{"compound": "ordered Ga0.5Al0.5As0.25Sb0.75", "space_group": "C2, no. 5", "system": "substitutional Si impurity at the As site, 1 of 4 replaced", "method": "HSE06 hybrid DFT", "theoretical widest gap near the Fermi level [eV]": 1.115, "theoretical gap between filled and empty levels [eV]": 0.000}
{"compound": "Y2Mg", "space_group": "P4/mmm, no. 123", "system": "substitutional La impurity at the Y site (13-fold site), 1 of 16 replaced", "method": "r2SCAN meta-GGA", "lattice constant a [Å]": 3.743, "lattice constant c [Å]": 12.80, "mean distance from the doped site to its 13 nearest neighbours [Å]": 3.614, "change in volume per atom [%]": 0.412}
{"compound": "Sc4N2Se3", "space_group": "C2/m, no. 12", "system": "(0 1 0) surface, 5.5 Å thick", "method": "DFT (PBEsol)", "surface energy [J/m²]": 1.24}
{"compound": "TaNb3C2N2", "space_group": "P-6m2", "system": "(11-20) surface, 7.5 Å film", "method": "DFT (PBEsol)", "theoretical band gap [eV]": 0.00}
{"compound": "W3Ta", "space_group": "Immm, no. 71", "system": "(0 1 0) surface, 9.0 Å thick", "method": "HSE06 hybrid DFT", "remark": "doubtful: it includes the strain energy of another functional's geometry", "surface energy [J/m²]": 3.55}
{"compound": "InCuPdHf", "space_group": "F-43m, no. 216", "system": "(1 1 0) surface, 6.8 Å thick", "method": "DFT (PBEsol)", "density of states within about 0.2 eV of the Fermi level [states/eV per atom]": 0.756}
{"compound": "Pb4O2SBr2", "space_group": "C2/m, no. 12", "system": "nanosheet, 1-layer", "method": "vdW-DF-cx", "electron affinity [eV]": 3.70}
{"compound": "Ti2IrNiCu2Al2", "space_group": "P-4m2", "method": "r2SCAN meta-GGA", "lattice constant a [Å]": 4.231, "lattice constant c [Å]": 6.002}
{"compound": "Ru3Sc4Si", "space_group": "P4/mmm, no. 123", "method": "SevenNet-l3i5 (machine-learned potential)", "formation energy [eV per atom]": -0.59}
{"compound": "Al6CoSi2", "space_group": "P-62m, no. 189", "system": "substitutional Ge impurity at the Si site, 8.33% Ge doping", "method": "DFT (PBEsol)", "density of states within about 0.4 eV of the Fermi level [states/eV per atom]": 0.265}
{"compound": "PbRhTiLi", "space_group": "F-43m, no. 216", "method": "DFT (PBEsol)", "volume [Å³ per atom]": 15.8}
{"compound": "TiScSi", "space_group": "P4/nmm, no. 129", "system": "(0 0 1) surface, 14.3 Å thick", "method": "r2SCAN meta-GGA", "mean distance to the nearest neighbour [Å]": 2.732, "distance between the film's outermost nuclei [Å]": 12.06, "shortest distance between two atoms [Å]": 2.691}
{"compound": "ZnO", "space_group": "R3m", "system": "(11-20) surface, 6.4 Å film", "method": "r2SCAN+D3(BJ)-ATM", "ionization potential [eV]": 6.17, "lab value": "ZnO (P63mc): ionisation energy 7.4 eV"}
{"compound": "MnKCl3", "space_group": "P4/mbm, no. 127", "system": "(1 0 0) surface, 3.4 Å thick", "method": "BLYP", "remark": "not the ground state", "largest spin moment on one atom [μB]": 4.648}
{"compound": "TiSrSi2O7", "space_group": "Cmcm, no. 63", "system": "substitutional Fe impurity at the Si site, 1 of 8 replaced", "method": "HSE06 hybrid DFT", "theoretical widest gap near the Fermi level [eV]": 2.289, "theoretical gap between filled and empty levels [eV]": 2.289, "net spin moment of the cell [μB]": 4, "largest spin moment on one atom [μB]": 3.195}
{"compound": "InRu3Zr2", "space_group": "P4/mmm, no. 123", "system": "neutral C interstitial, 24-atom simulation cell, with respect to the elemental phases", "method": "HSE06 hybrid DFT", "remark": "doubtful: it includes the strain energy of another functional's geometry", "formation energy [eV]": 1.02}
{"compound": "Al2ZnY8", "space_group": "P-1, no. 2", "system": "substitutional Sr impurity at the Y site (next to 2 Al, 10 Y and 1 Zn), 1 of 24 replaced", "method": "BLYP", "density of states within about 0.4 eV of the Fermi level [states/eV per atom]": 1.117}
{"compound": "ZnPbSe2", "space_group": "P6_3mc, no. 186", "system": "substitutional Ga impurity at the Pb site, 1 of 8 replaced", "method": "HSE06 hybrid DFT", "theoretical widest gap near the Fermi level [eV]": 0.823, "theoretical gap between filled and empty levels [eV]": 0.823, "net spin moment of the cell [μB]": 1, "largest spin moment on one atom [μB]": 0.298}
{"compound": "Al5GaP2As4", "space_group": "P3m1, no. 156", "system": "neutral Al-site vacancy (site 4 of 5), simulation box of 48 atoms", "method": "DFT-LDA", "remark": "doubtful: the moment doesn't fit the electron count, so bands are partly filled on this k-mesh", "theoretical widest gap near the Fermi level [eV]": 0.909, "theoretical gap between filled and empty levels [eV]": 0.000}
{"compound": "AuPd6Fe2", "space_group": "Fmmm, no. 69", "system": "(0 1 0) surface, 11.4 Å thick", "method": "DFT (PBEsol)", "work function [eV]": 4.97}
{"compound": "NaP", "space_group": "P2_12_12_1, no. 19", "system": "(0 0 1) surface, 5.0 Å thick", "method": "TASK", "ionization potential [eV]": 2.30}
{"compound": "RhZrMg2", "space_group": "P4mm, no. 99", "method": "HSE06 hybrid DFT", "remark": "doubtful: it includes the strain energy of another functional's geometry", "formation energy [eV per atom]": -0.46}
{"compound": "Sr2P", "space_group": "Fd-3m, no. 227", "method": "MACE-MPA-0 (machine-learned potential)", "volume [Å³ per atom]": 41.3}
{"compound": "InPt2Ba", "space_group": "P6_3/mmc, no. 194", "method": "optPBE-vdW", "remark": "doubtful", "density of states within about 0.4 eV of the Fermi level [states/eV per atom]": 0.401}
{"compound": "alpha-PbO2-type SnO2", "space_group": "Pbcn", "system": "Lu substituting for Sn, 12.5% Lu", "method": "DFT (PBEsol)", "net spin moment of the cell [μB]": 1, "largest spin moment on one atom [μB]": 0.138}
{"compound": "TaKO3", "space_group": "C2/m, no. 12", "method": "TASK", "theoretical widest gap near the Fermi level [eV]": 5.126, "theoretical gap between filled and empty levels [eV]": 5.126, "lab value": "TaKO3 (Pm-3m): band gap 3.6 eV (n-type)"}
{"compound": "Ta2CuO6", "space_group": "Immm, no. 71", "system": "substitutional Ag impurity at the Cu site (site 2 of 2), 1 of 4 replaced", "method": "DFT (PBEsol)", "remark": "doubtful: the cell isn't fully relaxed", "substitution energy [eV]": 1.14}
{"compound": "ScSeS", "space_group": "C2/m, no. 12", "method": "DFT (PBEsol)", "formation energy [eV per atom]": -1.53}
{"compound": "MgPb3S4", "space_group": "R-3m", "system": "(10-10) surface, 3.5 Å film", "method": "DFT (PBEsol)", "theoretical band gap [eV]": 0.17}
{"compound": "PtRh2Y", "space_group": "C2/m, no. 12", "method": "r2SCAN meta-GGA", "lattice constant a [Å]": 9.097, "lattice constant b [Å]": 5.252, "lattice constant c [Å]": 9.272}
{"compound": "BiSnIn", "space_group": "F-43m, no. 216", "system": "(1 1 0) surface, 7.8 Å thick", "method": "DFT-LDA", "theoretical band gap [eV]": 0.00}
{"compound": "Cd2SnBr6", "space_group": "C2/m", "system": "In substituting for Cd, 1 in 8", "method": "r2SCAN+rVV10", "remark": "doubtful: it includes the strain energy of another functional's geometry", "substitution energy [eV]": 0.99}